First-principles data

| crystal | case | theory | remark | result |
|---|---|---|---|---|
| formation of Mo(HF)(NH)* from Mo(NH₂)F* on the Mo/N-terminated (001) surface of β-Mo₂N | - | optB88-vdW//rev-vdW-DF2 | this method puts whole depositions too far uphill | energy of reaction with all species adsorbed separately 2.18 eV |
| surface reaction RhCl₃* + H* ⟶ RhCl₂* + HCl* on the Al/Rh-terminated RhAl(110) slab | - | RPBE//rev-vdW-DF2 | this method puts whole depositions too far uphill | energy of reaction with all species adsorbed separately 0.20 eV |
| the reaction SiI2N(CH3)2* → N(CH3)2* + SiI2* on Si-terminated NbSi2(10-12) | - | RPBE//rev-vdW-DF2 | not checked against measurements; the surface itself rearranges | energy of reaction with all species adsorbed separately -0.18 eV |
| Co(0001) (clean surface) | reaction aniline → C6H6N* + H* (by C-H scission), supercell area of 0.84 nm² | r²SCAN+rVV10 | not checked against measurements | ΔEr for forming the adsorbed products from the non-interacting reactants -1.42 eV |
| surface reaction BH₂F_ads → BH₂_ads + F_ads on single-crystal Mo(110) | - | RPBE//rev-vdW-DF2 | not checked against measurements | energy of reaction with all species adsorbed separately -0.19 eV |
| reaction Ru(tmm)* → Ru(CH2C(CH)CH2)* + H* on Ru(10-15) | tmm: trimethylenemethane | r²SCAN+rVV10//rev-vdW-DF2 | this method puts whole depositions too far uphill | energy of reaction with all species adsorbed separately -0.27 eV |
| a-HfO₂ (6.7 OH/nm²) | reaction [C2H5S]* + HfCl4 → Cl* + [C2H5S]HfCl3 at a full inhibitor layer of ethanethiol (bound by EtSH + OH* → C2H5S* + H2O; 3.3 per nm²), less one molecule per cell,, supercell area of 1.19 nm² | optB88-vdW//r²SCAN+rVV10 | not checked against measurements; in the adsorbed product the ligand only bridges to the surface; one patch of a glass that a learned potential made | ΔEr for forming the adsorbed products from the non-interacting reactants -1.46 eV |
| the reaction HF* → F* + H* on Al-terminated Al3Ta(110) | - | RPBE//rev-vdW-DF2 | not checked against measurements | energy of reaction with all species adsorbed separately -1.12 eV |
| GaAs (001) (beta2(2x4) reconstruction, otherwise clean) | reaction AsH2* + H* → AsH* + H2(g) (elimination from an adsorbed fragment; the group's H leaves with the other site's H) at a threefold atom at the trench's edge and the dimer atom that it bears (Ga-AsH2 and As-H), surface supercell of 2.55 nm² | HSE06-D3(BJ)//r²SCAN+rVV10 | not checked against measurements | E_rxn to the isolated products, best site sampled 0.82 eV |
| CCN* dissociation to C2* + N* on the Al₃Sc(111) surface exposing both Al and Sc | - | rev-vdW-DF2 | not checked against measurements; the surface itself rearranges | energy of reaction with all species adsorbed separately -0.43 eV |
| the reaction CHNH* → CH* + NH* on N/Ti-terminated TiN(100) | - | optB88-vdW//rev-vdW-DF2 | not checked against measurements | energy of reaction with all species adsorbed separately 1.17 eV |
| a-InGaZnO₄ with 6.9 OH/nm² | reaction O-H* + O-MoF5* → (O)2MoF4* + HF (later ligand exchange; following O-H* + MoF6 → O-MoF5* + HF; the grafted Mo is bonded to one O and one OH of the surface), surface supercell of 1.16 nm² | rev-vdW-DF2//r²SCAN+rVV10 | not checked against measurements; one patch of a glass that a learned potential made | overall reaction energy, products separated 0.89 eV; E_rxn to the isolated products, best site sampled 0.50 eV; pre-desorption reaction energy (to adsorbed products) 0.51 eV; energy cost of desorbing the gaseous product from the surface 0.38 eV |
| elementary step *Rh(hfac)(CO) → *Rh(CO) + *hfac over Rh(111) | hfac: hexafluoroacetylacetonate | optB88-vdW//rev-vdW-DF2 | this method puts whole depositions too far uphill | energy of reaction with all species adsorbed separately 0.28 eV |
| the reaction SiCl* + H* → HCl* + Si* on Mo/Si-terminated tetragonal MoSi2(110) | - | rev-vdW-DF2 | not checked against measurements | energy of reaction with all species adsorbed separately 0.75 eV |
| methylated amorphous SiO₂ with 2.8 Si-CH₃/nm² and 1.4 OH/nm² (model of SiOCH) | reaction O-H* + Mo(NtBu)2(NMe2)2 → O-Mo(NtBu)2(NMe2)* + HNMe2 (Mo(NtBu)2(NMe2)2 = bis(tert-butylimido)bis(dimethylamido)molybdenum), supercell area of 1.45 nm² | optB88-vdW//r²SCAN+rVV10 | not checked against measurements; one patch of a glass that a learned potential made; the slab may have a lower form | ΔEr for forming the adsorbed products from the non-interacting reactants -2.04 eV; reaction energy from the separated reactants to the separated products -1.11 eV; reaction energy for desorption of the gaseous product 0.93 eV |
| SiHI₃* decomposition to SiI₃* + H* on the Si termination of C49-TiSi₂(021) in the a < c < b cell setting | - | r²SCAN+rVV10//rev-vdW-DF2 | not checked against measurements; the surface itself rearranges; an adsorbate has partly split | energy of reaction with all species adsorbed separately -1.15 eV |
| I loss from SiClI₃* to give SiClI₂* and I* on the Si-terminated (210) facet of TiSi (axis convention b < c < a) | - | RPBE//rev-vdW-DF2 | not checked against measurements; an adsorbate has partly split | energy of reaction with all species adsorbed separately -0.67 eV |
| H-covered Si(001)-2×1, strained by +1.5% in its plane | reaction H(g) + H* → H2(g) (abstraction by a radical) at a surface Si atom, 2.44 nm² cell | ωB97M-V//r²SCAN+rVV10 with a CCSD(T) cluster correction | not checked against measurements | reaction energy from separated reactants to separated products -1.06 eV; E_rxn with the gaseous product still adsorbed, relative to the separated reactants -1.09 eV; energy cost of desorbing the gaseous product from the surface 0.04 eV |
| CH₂NC(CH₃)NC* + O* → CHNC(CH₃)NC* + OH* step on the (111) surface of Ni | - | r²SCAN+rVV10//rev-vdW-DF2 | not checked against measurements | energy of reaction with all species adsorbed separately -0.20 eV |
| dissociation of adsorbed CCN to adsorbed CN and C on the Si termination of IrSi(011) (cell with b < a < c) | - | rev-vdW-DF2 | not checked against measurements | energy of reaction with all species adsorbed separately 0.74 eV |
| surface reaction Al(CH₃CH(CH₂)CH₃)3(ads) + CuCl(ads) → Al(CH₃CH(CH₂)CH₃)3Cl(ads) + Cu(ads) on θ-CuAl₂(001) with Al termination | - | rev-vdW-DF2 | this method puts whole depositions too far uphill; the surface itself rearranges | energy of reaction with all species adsorbed separately -0.07 eV |
| the reaction Ti(C2H5)F3* → Ti(C2H4)F3* + H* on Al-terminated γ-TiAl(110) | - | optB88-vdW//rev-vdW-DF2 | this method puts whole depositions too far uphill | energy of reaction with all species adsorbed separately 0.19 eV |
| the reaction (CH3)3CNH2* → CH3C(CH2)(CH3)NH2* + H* on Ir(111) | - | r²SCAN+rVV10//rev-vdW-DF2 | not checked against measurements | energy of reaction with all species adsorbed separately -0.35 eV |
| amorphous Al2O3 with 7.2 OH per nm² | reaction [C2H5O]* + MoCl5 → Cl* + [C2H5O]MoCl4 at a full inhibitor layer of ethanol (bound by EtOH + OH* → C2H5O* + H2O; 5.4 per nm²), 1.11 nm² cell | rev-vdW-DF2//r²SCAN+rVV10 | not checked against measurements; one patch of a glass that a learned potential made; the slab has a lower form | reaction energy from the separated reactants to the separated products -0.41 eV |
| the reaction NH3* → NH2* + H* on Al/Ir-terminated IrAl(110) | - | r²SCAN+rVV10//rev-vdW-DF2 | not checked against measurements | energy of reaction with all species adsorbed separately -0.23 eV |
| W(110) (clean surface) | reaction [S]* + SiH(NMe2)3 → NMe2* + [S]SiH(NMe2)2* (SiH(NMe2)3 = tris(dimethylamino)silane) at a full inhibitor layer of butanethiol (bound by BuSH → C4H9* + S* + ½ H2; 2.7 per nm²), supercell area of 1.48 nm² | optB88-vdW//r²SCAN+rVV10 | not checked against measurements; the separated products may be too high | reaction energy from the separated reactants to the separated products 3.34 eV |
| CH₂NH₂* → CH₂* + NH₂* on Hf/N-terminated HfN(100) | - | r²SCAN+rVV10//rev-vdW-DF2 | not checked against measurements; the program warned about an electronic state | energy of reaction with all species adsorbed separately -0.47 eV |
| SiIN(CH₃)₂* dissociation to N(CH₃)₂* + SiI* on TaSi₂(101̄2)-Si | - | RPBE//rev-vdW-DF2 | not checked against measurements | energy of reaction with all species adsorbed separately -0.28 eV |
| H-passivated Si(110) | reaction Cl(g) + H* → HCl(g) (abstraction by a radical) at a surface Si atom, surface supercell of 1.25 nm² | HSE06-D3(BJ)//r²SCAN+rVV10 with a ωB97M-V cluster correction | not checked against measurements | reaction energy from separated reactants to separated products -1.01 eV; E_rxn with the gaseous product still adsorbed, relative to the separated reactants -1.17 eV; energy cost of desorbing the gaseous product from the surface 0.17 eV |
| Si(001)-(2×1), otherwise clean, 1 subsurface Sb atom under the site | reaction Cl* + H* → HCl(g) (recombinative desorption) at neighbouring atoms of two dimers in one row (Si-Cl and Si-H), surface supercell of 2.36 nm² | HSE06-D3(BJ)//r²SCAN+rVV10 | not checked against measurements; its electronic state is in doubt | overall reaction energy, products separated 2.88 eV; pre-desorption reaction energy (to adsorbed products) 2.41 eV; energy cost of desorbing the gaseous product from the surface 0.47 eV |
| H-terminated AlN(0001) | reaction H(g) + H* → H2(g) (abstraction by a radical) at a surface Al atom, H coverage of 3/4 monolayer, surface supercell of 1.00 nm² | rev-vdW-DF2//r²SCAN+rVV10 | not checked against measurements | reaction energy from separated reactants to separated products -1.08 eV; E_rxn with the gaseous product still adsorbed, relative to the separated reactants -1.42 eV; energy cost of desorbing the gaseous product from the surface 0.34 eV |
| SiHF* dissociation to SiF* + H* on the Ti₅Si₃(0001) surface exposing both Si and Ti | - | r²SCAN+rVV10//rev-vdW-DF2 | not checked against measurements; run without spin, with rev-vdW-DF2's change with spin added; the program warned about an electronic state | energy of reaction with all species adsorbed separately -0.66 eV |